{"formula": "BCl2 + F channel of gas-phase BFCl2 dissociation", "xc": "CCSD(T)//ωB97X-D3(BJ)", "remark": "not checked against measurements", "bond dissociation energy (BDE) at 0 K [eV]": 7.09}
{"formula": "a-InGaZnO4 model prepared by cooling at 3 K/ps", "case": "Ga atom (bonded to 4 O at 1.82 to 1.91 Å), defect-free, melt-quenched sample 1", "xc": "r2SCAN with semicore states", "remark": "such values missed their lab check; a learned potential made the glass", "⁷¹Ga quadrupolar coupling constant C_Q [MHz]": 24.5}
{"formula": "2H-MoS2", "sg": "P63/mmc", "case": "F on S's site next to N on S's site, 2H polytype, at the measured lattice, charge 0, atom: F with 3 Mo at 2.27 Å and 1 N at 2.41 Å, part of the defect", "xc": "r2SCAN ΔSCF", "remark": "such values missed their lab check, which had only other elements", "F 1s BE shift referenced to the fluorine-on-sulfur defect with charge -1 [eV]": 1.24, "initial-state term of ΔEB(F 1s) (reference: F on the S site, defect charge -1) [eV]": 1.23, "core-hole screening contribution to the F 1s binding-energy shift with respect to substitutional F_S with charge -1 [eV]": 0.01}
{"formula": "gaseous CS", "case": "name: carbon monosulfide", "xc": "PBE0-D3(BJ)//ωB97X-D3(BJ)", "remark": "not checked against measurements", "adiabatic electron affinity [eV]": 0.29, "negative-ion vertical detachment energy [eV]": 0.45}
{"formula": "rearranged form of bare β-Ga2O3(010), after replacing 0.7 O per nm² by 2 F each", "case": "reaction O(surface) + F2(g) → 2 F(surface) + 1/2 O2(g), 1.37 nm² cell", "xc": "r2SCAN+rVV10", "remark": "not checked against measurements; a rebuilt layer, which a real surface needn't reach", "mean energy of reaction for building up this coverage from zero [eV]": -5.65}
{"formula": "hydroxylated monoclinic ZrO2(-111), with 4.5 bridging OH per nm²", "case": "reaction O-H* + Zr(NMe2)4 → O-Zr(NMe2)3* + HNMe2 (Zr(NMe2)4 = tetrakis(dimethylamido)zirconium) at a full inhibitor layer of (dimethylamino)trimethylsilane (bound by SiMe3(NMe2) + H* → SiC3H9* + C2H7N; 3.0 per nm²), less one molecule per cell,, 1.33 nm² cell, gas at 10 Pa", "xc": "transition-state theory on optB88-vdW//r2SCAN+rVV10", "remark": "not checked against measurements; a higher saddle may lie on the way; an unconfirmed saddle; with estimated vibrations", "log10 of the site-normalised net rate (s⁻¹) at 150 °C, parallel reactions not considered": 1.3, "log10 of the site-normalised net rate (s⁻¹) at 250 °C, parallel reactions not considered": -0.2, "log10 of the site-normalised net rate (s⁻¹) at 350 °C, parallel reactions not considered": -1.1}
{"formula": "gaseous SnMe2(SiCl3)", "case": "name: dimethyl(trichlorosilyl)tin", "xc": "ωB97M-V//ωB97X-D3(BJ)", "remark": "not checked against measurements", "AIE [eV]": 6.78}
{"formula": "gas-phase reaction GePh4 → GePh3 + Ph", "xc": "a collision-limit estimate on ωB97M(2)//PBE0-D3(BJ)", "remark": "not checked against measurements", "upper bound on log10(k∞/s⁻¹) at 200 °C": -22.3, "upper bound on log10(k∞/s⁻¹) at 300 °C": -14.8, "upper bound on log10(k∞/s⁻¹) at 400 °C": -9.5}